Calculated properties

When the pre-reaction complex of the gas-phase protolysis Sn(CH3)(OH)3 + H2O → Sn(OH)4 + CH4 (singlet state) is calculated with ωB97X-D3(BJ), the S_rel (298 K, 1 bar, separated reactants as zero) is -146.1 J/(mol K) and the Hirshfeld charge of the first reactant fragment is -0.12 e. We ran r2SCAN+rVV10 on the band of the Mo-N stretch of N bonded to Mo and Si (mixed with the Si-N stretch of N bonded to Mo and Si; twist of NH2 bonded to two Si; one mode per cell) at the reacting site before the step N-MoF5* + N2H4 → N-MoF4(NHNH2)* + HF (earlier: MoF6 binds at N-H and loses F as HF; one surface proton had also moved) on (0001) face of beta-Si3N4 carrying 6.0 NH2 sites and 6.0 NH sites per nm² (1.5 nm² per periodic cell) and found that its mean length of the bonds involved in the stretch is 1.768 Å, its Cartesian interatomic force constant along the bond is 31.6 eV/Å² and its relative weight of the specified vibration in the band is 36 %. We ran rev-vdW-DF2 on the band of the antisymmetric Si-O stretch of O bonded to Mo and Si (one mode per cell) at the reacting site after the step O-H* + (O)2MoCl3* → (O)3MoCl2* + HCl (earlier: MoCl5 binds at O-H and loses Cl as HCl, then the grafted group loses Cl as HCl to another O-H) on a-SiO2 surface at a coverage of 4.1 OH/nm² (1.5 nm² per periodic cell) (remark: such values missed their lab check in r2SCAN+rVV10; one small patch, and a learned potential made the glass; the product may have lower forms) and found that its harmonic vibrational frequency is 785 cm^-1. When the band of the antisymmetric W-F stretch of F bonded to W (the higher in wavenumber of 2 such; one mode per cell) at the reacting site before the step O-WF5* + H2O → O-WF4(OH)* + HF (earlier: WF6 binds at O-H and loses F as HF) on a-InGaZnO4 surface at a coverage of 6.9 OH/nm² (1.2 nm² per periodic cell) is calculated with r2SCAN+rVV10 (remark: not checked against measurements; one small patch, and a learned potential made the glass; less sure, as it couples to atoms that were held), the out-of-plane IR intensity per cell is 1.7 km/mol. We ran PBE0-D4//rev-vdW-DF2 on solid Ta(C5H15N2Si)2(NHtBu)(NtBu) (C5H15N2Si has SMILES CN(C)[N-][Si](C)(C)C) (molecular crystal, SG P21/c, 4 f.u./primitive cell, hypothetical packing from the Nb analog, disordered structure modeled as ordered) (remark: the same calculation in rev-vdW-DF2 missed its lab check on differences between like compounds) and found that its static energy of sublimation ΔE_sub, phonons and molecular vibrations excluded is 109.8 kJ mol⁻¹, its Δ_subH at 298 K (approximated by static Δ_subE − 2RT) is 104.9 kJ mol⁻¹ and its change in D4 dispersion energy on sublimation (static, gas minus crystal) is 131.5 kJ mol⁻¹. When the vacancy-magnesium pair (VO–MgHf) in monoclinic hafnium oxide (3-fold Hf-coordinated O site, mean distance 2.08 Å, total magnetic moment 1 μB for q = +1 and 0 μB for q = 0) is calculated with HISS (remark: one charge is never the lowest (negative U); this method missed its lab check), the (+/0) donor level above the valence band is 1.28 eV and the (+/0) donor level below the conduction band is 5.29 eV. When the reaction MoO2Br2* + Al* → MoO2Br* + AlBr* on Mo(110) precovered with 14.3 Al per nm² (1.12 nm² cell) is calculated with harmonic transition-state theory on r2SCAN+rVV10//rev-vdW-DF2 (remark: the same calculation in rev-vdW-DF2 missed its lab check on clean surfaces' barriers; an adsorbed state may be short-lived; it may split as it lands; may be too fast, as any rise to the separated fragments isn't counted), the log10(k_f/s⁻¹) at 200 °C, per site at unit coverages is 1.5, the log10(k_f/s⁻¹) at 300 °C, per site at unit coverages is 3.5 and the log10(k_f/s⁻¹) at 400 °C, per site at unit coverages is 4.9. When Pd_1 on Nb(110) is calculated with RPBE (remark: the same calculation in r2SCAN+rVV10 missed its lab check on barriers), the minimum activation energy for surface diffusion by hopping is 0.412 eV. When Be on Ga's site next to P on N's site in wurtzite GaN (P63mc) (charge +1, C1 symmetry, local vibrational mode: the 5th highest of 8, mostly of atoms other than the defect's Be, in a phonon gap) is calculated with DFT (r2SCAN), the fraction of the mode's kinetic energy on one N atom 1.73 Å from the defect Be atom is 0.03. When an O atom (bonded to 2 In and 1 Ga at 1.87 to 2.21 Å) in amorphous In-Ga oxide (In:Ga = 2:1) (defect-free, quenched sample 4) is calculated with LAK on r2SCAN geometries (remark: such values missed their lab check; a learned potential made the glass), the NQCC C_Q for ¹⁷O is 2.84 MHz. When a surface Cl atom (bonded to Ti of the adsorbate; 0.8 Å below the adsorbate-free surface's top heavy atom) beside reacted Ti(OMe)4 (turned into C4H12ClO4Ti (with Cl from the slab, on Si)) on Si(100)-(2×1) with the dangling bond of every dimer atom saturated by one Cl (0.85 nm⁻² coverage) is calculated with r2SCAN+rVV10 (remark: other products may be lower), the surface–adsorbate Cl–Ti bond length is 2.37 Å. When silicon-site gold (AuSi) in hafnon (hafnium silicate) is calculated with hybrid DFT (HSE06), the nearest-neighbour Au–O distance, charge state -2 is 1.91 Å, the magnitude of the Au displacement from its lattice site for defect charge -2 is 0.70 Å, the nearest-neighbour Au–O distance, charge state -3 is 1.93 Å and the magnitude of the Au displacement from its lattice site for defect charge -3 is 0.89 Å. When Au on Ge's site in rutile GeO2 (P42/mnm) (charge 0, spin 1/2, about C2h symmetry, nucleus: O with 2 Ge at 1.86 Å and 1 Au at 1.98 Å, 1.98 Å from the atom with the most spin, mean of 2 alike) is calculated with r2SCAN on HSE06 geometries (remark: in a test radical the isotropic part was over 25% off the all-electron value), the Fermi contact hyperfine coupling a_iso of ¹⁷O is -48.2 MHz and the axial component of the ¹⁷O hyperfine tensor, (A∥ − A_iso)/2 is -7.84 MHz. When iodine trapped by the nickel vacancy in nickel monosilicide (Pnma, No. 62) (I coordinated by 5 Ni and 4 Si, one Si displaced from its lattice site onto the Ni sublattice) is calculated with DFT (r2SCAN) (remark: rough, from a coarse k-mesh), the V_rel is 20.8 Å^3. We ran LAK on r2SCAN geometries on a Ga atom (bonded to 4 O; 3.07 Å from the defect) at an O vacancy holding one H (charge +1; as H on metal; the missing O was bonded to 3 Ga; nearest metals Ga at 1.9 Å, Ga at 2.1 Å, Ga at 2.4 Å, Ga at 3.4 Å and Ga at 3.6 Å) in amorphous InGaO_x (In/Ga = 1/5) (remark: such values missed their lab check; a learned potential made the glass; includes a lasting rearrangement of the glass; the sign means little, as η is near 1) and found that its ⁷¹Ga quadrupolar coupling constant C_Q is 11.3 MHz. When a single germanium vacancy near the boundary between SiO2 and (110) Si0.75Ge0.25 pseudomorphically strained to silicon (in Si0.75Ge0.25, 4.6 Å from interface 2, bonded to 4 Si atoms) is calculated with HISS (remark: one site in one model; the defect moves or rebonds away from this site; the same calculation in HSE06 missed its lab check), the (+1/-2) charge transition level above the VBM of Si0.75Ge0.25 is 0.66 eV. When beryllium diffusion by exchange with a vacancy in AlTi2N (P63/mmc, No. 194) (on the Al sublattice, in a pair with one Al vacancy) is calculated with RPBE on r2SCAN geometries (remark: the same calculation in r2SCAN missed its lab check; diffusion in real samples may be far faster), the activation energy for diffusion including the vacancy formation energy relative to bulk aluminum is 3.71 eV. When one Mo atom adsorbed on two Ti monolayers grown pseudomorphically on Ta(110) is calculated with DFT (PBEsol) (remark: not checked against measurements; the program warned about an electronic state; the added element's arrangement is assumed), the minimum activation energy for surface diffusion by hopping is 0.486 eV. We ran hybrid DFT (HSE06) on arsenic vacancy near the HfO2/GaAs(110) interface (5.0 Å from interface 1 toward the GaAs bulk, top (110) GaAs/HfO2 boundary, bonds to 4 Ga) (remark: one site in one model; a metastable level; this method missed its lab check; includes rebonding) and found that its defect level above the GaAs VBM for a change of charge from 0 to -1 with atoms frozen in the initial-state geometry is 1.24 eV, its ionic relaxation energy in charge state -1 after a vertical transition from charge state 0 is 0.53 eV, its defect level above the GaAs VBM for a change of charge from -1 to 0 with atoms frozen in the initial-state geometry is -0.01 eV, its ionic relaxation energy in charge state 0 after a vertical transition from charge state -1 is 0.72 eV and its ΔQ (0/-1) is 12.8 amu^½ Å. We ran DFT (r2SCAN) on an O atom (bonded to 2 In and 1 Ga; 2.94 Å from the defect) at an O vacancy holding two H (charge 0; as two H on metals; the missing O was bonded to 2 In and 2 Ga; nearest metals Ga at 2.2 Å, In at 2.3 Å, In at 2.4 Å, Ga at 2.5 Å and In at 3.4 Å) in amorphous In-Ga-Zn-O (In:Ga:Zn = 2:3:1) (remark: such values missed their lab check; a learned potential made the glass) and found that its NQCC C_Q for ¹⁷O is 5.55 MHz and its quadrupolar asymmetry is 0.69. When the reaction Ge-H* + Ti(NMe2)4 → Ge-NMe2* + TiH(NMe2)3 (ligand's swap with surface hydrogen) on Ge(100)-(2×1) with H-Ge-Ge-H surface dimers (in-plane supercell area 1.28 nm²) is calculated with r2SCAN+rVV10, the Ge-N internuclear distance across the new bond in the optimized product structure is 1.86 Å. We ran ωB97M-V//r2SCAN+rVV10 on the reaction Sn* + 4 F* + Hdmae(g) → Sn vacancy + SnF3(dmae)(g) + HF(g) (dmae = 2-dimethylaminoethoxide) at a top Sn atom (originally bonded to 5 O and 1 F) on fluorinated rutile SnO2(110) slab with 9.3 surface F per nm² (1.29 nm² slab cell) (remark: r2SCAN+rVV10 missed its lab check on which materials etch; sensitive to the slab's thickness) and found that its ΔE_overall per atom removed is 5.14 eV. When interstitial B at the Σ11 (113)[1-10] symmetric tilt grain boundary in fluorite NiSi2 (one solute per 0.72 nm² of boundary area) is calculated with DFT (r2SCAN) (remark: not checked against measurements; may depend strongly on the coverage; the cut leaves faces that lie above the crystal's plain ones), the ΔW_sep per solute atom (Rice-Wang), solute at the most stable site of either fracture surface, negative for embrittlement is 0.24 eV and the change in work of separation per unit area (solute at its most stable site on either fracture surface) is 0.05 J m-2. When gallium-site scandium (ScGa) in ordered Ga0.75Al0.25P (P-43m, No. 215) (ordered alloy, chemical potentials referenced to the elemental phases) is calculated with rev-vdW-DF2 with HSE06 band edges (remark: not checked against measurements), the defect formation energy at mid-gap is -0.40 eV and the preferred defect charge q with the electron chemical potential at mid-gap is 0.00 e.